At the r2SCAN level, magnesium hafnate [Pnma] shows a shear modulus of 99.8 GPa, an E of 253 GPa, a Poisson's ratio σ of 0.27, a theoretical density of 7.39 g/cm^3, a bulk modulus of 180 GPa and a universal anisotropy factor AU of 0.10.
According to r2SCAN, SnInHf4 [Cmmm] has an average Bader volume per Hf atom of 19.5 Å^3, an average Bader volume per In atom of 24.8 Å^3 and an average Bader volume per Sn atom of 28.0 Å^3.
According to r2SCAN+rVV10 shifted to the HSE06 gap, TlMnScSe3 [Cmcm] has a calculated onset energy in excess of the band gap Eg of 0.26 eV, a direct absorption onset at α = 10 μm⁻¹ of 2.78 eV, a linear absorption coefficient (direct transitions, 589 nm) of 0.00 per μm and an ideal PCE at 0.5 μm absorber thickness (direct transitions only) of 13.6 %.
At the HSE06 level, CoW3P6O24 [R3] shows a calculated lowest direct bandgap of 1.28 eV.
At the r2SCAN+rVV10 level, La3SbAsN [P2_1/m] shows a minimum lanthanum–nitrogen bond distance d_min of 2.23 Å, a minimum lanthanum–arsenic bond distance d_min of 2.95 Å and a minimum lanthanum–antimony bond distance d_min of 3.23 Å.
At the r2SCAN level, CuBaTe2S4 [I-42m] shows a plasma energy ħω_p of 3.52 eV, an rms electron group velocity at EF of 5.15 ×10⁵ m/s, an interconnect figure of merit ρλ of 21.8 ×10⁻¹⁶ Ω m², an ωp,min of 1.96 eV, a maximum plasma energy ħω_p of 4.08 eV and a resistivity–mean free path product along the best axis of 16.6 ×10⁻¹⁶ Ω m².
At the r2SCAN level, Ga6Ni3La2 [P-62m] shows a σ_abs/V for a small spherical nanoparticle in water at λ = 400–700 nm of 18 μm²/μm³ and a σ_abs/V for a small spherical nanoparticle in water at λ = 700–1350 nm of 5.3 μm²/μm³.
According to r2SCAN, Al3Pd12Ta [P4/mmm] has an atomic volume of 14.7 Å³ per atom.
According to r2SCAN, Au2Pd5Fe [I4/mmm] has a σ_abs/V for a small spherical nanoparticle in water at λ = 400–700 nm of 17 μm²/μm³ and a σ_abs/V for a small spherical nanoparticle in water at λ = 700–1350 nm of 3.9 μm²/μm³.
At the r2SCAN level, AlBe3Ta2 [P6_3/mmc] shows a dNN(Be–Be) of 2.19 Å, a minimum beryllium–aluminum bond distance d_min of 2.42 Å and a minimum tantalum–beryllium bond distance d_min of 2.73 Å.
At the r2SCAN+U level, manganese selenite [P2_1/c] shows a K0 of 37 GPa.
According to r2SCAN+rVV10, CuNiSr2 [P6_3/mmc] has a minimum nickel–copper bond distance d_min of 2.41 Å and a minimum strontium–nickel bond distance d_min of 3.12 Å.
According to r2SCAN, Zr2N [P-3m1] has an E_f of -1.34 eV/atom.
According to r2SCAN+rVV10, CaSb4O4(SO4)2(OH)2·2H2O [C2/c] has a S NQCC (absolute value) of 1.09 MHz and a max. NQR freq. (S) of 0.553 MHz.
At the r2SCAN level, Al3ZnLa [I-4m2] shows an E_f of -0.43 eV/atom.
At the r2SCAN+rVV10 level, HgLiSCl [R3m] shows an E_above_hull of 110 meV atom⁻¹, an E_coh of 2.76 eV/atom, a theoretical density of 4.80 g/cm^3 and a spin-orbit-corrected formation energy per atom of -1.080 eV/atom.